First-principles data

[r2SCAN] MoCuP2 [P63/mmc]: volume = 14 Å3/atom